Simulation summary

LaGaO3/KNbO3 on KNbO3(001)
functional: a dielectric-dependent hybrid+SOC
barrier height for holes going from LaGaO$_3$ to KNbO$_3$: -0.151 eV
theoretical bandgap of LaGaO$_3$: 5.442 eV
theoretical bandgap of KNbO$_3$: 2.889 eV

In$_{0.6875}$Ga$_{0.3125}$As$_{0.625}$Sb$_{0.375}$/MgSTe (43.75% Te) interface grown on InAs(110)
functional: HSE06+SOC
remark: this method failed a lab check: barrier for electrons
barrier height for electrons going from In$_{0.6875}$Ga$_{0.3125}$As$_{0.625}$Sb$_{0.375}$ to MgS$_{0.5625}$Te$_{0.4375}$: 1.169 eV

LaCo$_5$/4H-SiC (0001) Schottky junction
functional: r2SCAN with HSE06 band edges
remark: this method failed its lab check
φ$_{Bn}$: 1.12 eV
φ$_{Bp}$: 2.02 eV

orthorhombic Li$_3$PO$_4$ (100) with a hexagonal Hf$_2$S (0001) overlayer
functional: r2SCAN+rVV10
shortest interatomic distance across the interface: 2.30 Å
interface dipole potential step ΔV: 2.34 eV

cubic BeTe (110)/tetragonal ZnSiAs$_2$ (110) heterostructure, lattice match 3
functional: r2SCAN+rVV10
remark: this method missed its lab check
barrier height for holes going from BeTe to ZnSiAs$_2$: -0.06 eV
barrier height for electrons going from ZnSiAs$_2$ to BeTe: 0.64 eV

P-3m1 Ag2F(10-10) on R3m BaTiO3(11-20)
functional: r2SCAN+rVV10
remark: this method failed a lab check: work of separation
work per unit area to separate the interface into two free surfaces: 1.57 J m-2

tetragonal MoO$_2$ (100) on a cubic K$_2$Se (111) substrate
functional: r2SCAN+rVV10 with HSE06 band edges
remark: this method failed a lab check: a barrier's change between two metals on one substrate
φ$_{Bn}$: 2.54 eV
φ$_{Bp}$: 0.42 eV

Fm-3m HfO2(111) on Pnma SrY2O4(100)
functional: r2SCAN+rVV10 with HSE06 band edges
barrier height for holes going from HfO$_2$ to SrY$_2$O$_4$: -1.04 eV
barrier height for electrons going from SrY$_2$O$_4$ to HfO$_2$: -0.91 eV

orthorhombic Ni$_2$Ge (100) with an orthorhombic Ta$_5$B$_6$ (010) overlayer
functional: r2SCAN+rVV10
shortest interatomic distance across the interface: 2.01 Å

two-layer Cu$_2$Cl(OH)$_3$
functional: r2SCAN+rVV10
remark: this method failed a lab check: normal stiffness
layer-breathing force constant per unit area (K$_z$): 137.4 GPa/nm

Rh (111)/TiN (001) (rock salt type) interface
functional: r2SCAN+rVV10
reversible work per unit area to separate the interface into two free surfaces: 3.06 J m-2
work of adhesion (limited to the metal's work of cohesion): 3.06 J m-2
contact angle θ: 82 degrees
separation between the metal and substrate slabs: 2.18 Å

Fd-3m ScNi2(100) on Ccce AuSn4(010)
functional: r2SCAN+rVV10
work per unit area to separate the interface into two free surfaces: 2.69 J m-2
shortest interatomic distance across the interface: 2.46 Å
contact potential difference (CPD): 0.10 eV

single-layer MoS$_2$ with a trigonal SiO$_2$ (10$\bar{1}$0) overlayer
functional: r2SCAN+rVV10
remark: this method missed its lab check
bulk-crystal DC dielectric constant of the film material in the thickness direction: 4.51
bulk ε$_∞$,zz of the film material (z along the film normal): 2.43

monoclinic Lu$_2$WO$_6$ (001) with a hexagonal WN (0001) overlayer
functional: r2SCAN+rVV10
remark: this method failed a lab check: work of separation
work per unit area to separate the interface into two free surfaces: 3.18 J m-2

NbH2 on Si(110)
functional: r2SCAN with HSE06 band edges
remark: this method failed its lab check
φ$_{Bn}$: 0.34 eV
φ$_{Bp}$: 0.78 eV

Al (111)/MgAl$_2$O$_4$ (001) (spinel type) interface
functional: r2SCAN+rVV10 with HSE06 band edges
φ$_{Bn}$: 2.50 eV